NbGa [Cmmm] by DFT-PBEsol → ρ(300 K) 15.2 μΩ-cm
rhombohedral graphite (carbon) [R3̄m], ε_[112̄0] = -2%, uniaxial by GFN1-xTB (tight binding) → computed band-gap energy 0.00 eV [lab value: unstrained C (diamond, Fd-3m): band gap 5.5 eV (300 K)]
K₄GaB₃C₄ [Imm2] by DFT (r2SCAN) → mass per unit volume 3.235 g/cm³, mean nearest-neighbour distance 2.101 Å, lattice parameter a 2.964 Å, lattice parameter b 20.03 Å, lattice parameter c 5.302 Å, mean nearest-neighbour (NN) distance of boron for a coordination number of 3 1.695 Å
Pb₂AuI₇ [P1̄] by DFT-PBEsol (remark: doubtful) → hole conductivity effective mass (directional harmonic mean) 0.922 m₀
CdBe₄S₄Se [I4̄m2] by DFT (r2SCAN) → cell volume per atom 16.8 Å3/atom
chalcopyrite CuBSe₂ [I4̄2d], ε_[110] = -1.5%, uniaxial by DFT (r2SCAN) → cell volume per atom 16.8 Å3/atom
TaVIr6Al4 [I4/mmm], +2.4% uniaxial strain along [001], other dimensions held by SevenNet-0 (machine-learned potential) (remark: without LO-TO splitting) → ω_max(Γ) 349 cm⁻¹
Li₃Zn [I4/mmm] by optB88-vdW → density of states N(E) averaged over approximately E_F ± 0.2 eV 0.381 states/eV per atom, Fermi velocity averaged over the Fermi surface 8.461 10⁵ m/s
CdSnSeTe [R3m] by WC → m_e* 0.44 m₀
BaSrCd₄Ag₂Zn₂ [Amm2] by DFT-PBEsol → mass per unit volume 7.104 g/cm³, mean nearest-neighbour distance 2.820 Å, lattice parameter a 6.327 Å, lattice parameter b 6.336 Å, lattice parameter c 11.91 Å, mean nearest-neighbour (NN) distance of barium for a coordination number of 16 3.578 Å
Sr₄SSe₃ [R3̄m] by optB86b-vdW → computed direct gap E_g,dir 2.748 eV
NaGaGeSe₂S₂ [C2] by SCAN → cell volume per atom 25.7 Å3/atom
HgZn₄S₄Te [R3m] by PET-MAD-S 1.6 (machine-learned potential) → softest optical mode frequency at q = 0 (negative if unstable) 26.58 cm⁻¹
TaTi₂SiC₄ [P3m1], ε_[0001] = -1.6%, uniaxial by DFT (r2SCAN) (remark: without LO-TO splitting) → ω_max(Γ) 776 cm⁻¹
SrAlGaS₂Se₂ [Ama2] by PET-OMat-S (machine-learned potential) → cell volume per atom 26.1 Å3/atom
Al₄AuCu [I422], lattice parameters set to Mg₄AuCu values by hybrid DFT (HSE06) (remark: without LO-TO splitting) → ω_max(Γ) 195 cm⁻¹